DFT results

Within HSE, SrPbLa8Si6O26 (P3) is found to have a theoretical minimum direct band gap of 6.14 eV. Within DD-RSH-CAM with spin-orbit coupling, weberite-type La3TaO7 (Cmcm) is found to have a theoretical minimum direct energy gap less the fundamental gap with the dielectric-dependent range-separated hybrid DD-RSH-CAM of 0.06 eV. Within HSE, Sr3Bi2Se6 (Cmcm) is found to have a theoretical minimum direct band gap of 2.19 eV and a theoretical band gap including spin-orbit coupling of 1.45 eV. Within r²SCAN, Ca3ZnMnO6 (R-3c) is found to have a bulk elastic modulus of 137 GPa. monoclinic Rb2KYF6 was studied in an estimate of Ce³⁺'s light (r2SCAN+U ΔSCF and a learned potential's force constants, scaled to measurement), where its predicted energy of the 5d–4f luminescence of Ce³⁺ equals 3.56 eV. Within a hydrogen-like model (on r2SCAN's band mass), an interstitial P atom (P_i) in In4Sn3O12 (P-1) (remark: a hydrogen-like estimate) is found to have a donor energy level below the bottom of the conduction band of 0.01 eV and a distance of the deepest charge transition level from the closer band edge of 0.25 eV. Within r²SCAN, NbW4 (I4/m) is found to have a D_calc of 16.92 g cm⁻³, a signed distance to the hull of all other phases (positive above) of 9 meV/atom, a cohesion energy of 7.71 eV atom⁻¹ and a DOS at the Fermi level of 0.36 per eV per atom. Gd(SH)S (P21/m) was studied in r2SCAN+rVV10, where its atomic volume equals 19.4 Å³ per atom. Within r²SCAN, TiFeAl (Amm2) is found to have a G-modulus of 78 GPa and an E of 194 GPa. RbTaCl6 (R-3) was studied in HSE, where its theoretical band gap equals 3.96 eV. ZrGeO4 (I41/a) was studied in DD-r2SCANH with spin-orbit coupling, where its smallest vertical gap relative to the band gap Eg, both from DD-r2SCANH equals 0.16 eV. Within HSE, monoclinic double perovskite Sr2ScNbO6 is found to have a theoretical minimum direct band gap of 4.66 eV, a theoretical band gap including spin-orbit coupling of 4.62 eV, a D_calc of 5.22 g cm⁻³ and a signed distance to the hull of all other phases (positive above) of -52 meV/atom. BeCdSn2P4 (I-4) was studied in DD-RSH-CAM with spin-orbit coupling, where its theoretical minimum direct energy gap less the fundamental gap with the dielectric-dependent range-separated hybrid DD-RSH-CAM equals 0.00 eV. a (10-14)-oriented HfTiC2 surface (R-3m) was studied in r²SCAN (remark: on (10−14), O next to Hf, H to C), where its r2SCAN energy of H2O fragments coadsorbed on neighboring sites equals -1.26 eV. Within r2SCAN+rVV10, Ge2Te3 (P-1) is found to have a formation energy from the elements of -0.04 eV atom⁻¹. Within r²SCAN, HfFe6Ga6 (Immm) is found to have a G-modulus of 77 GPa and an E of 195 GPa.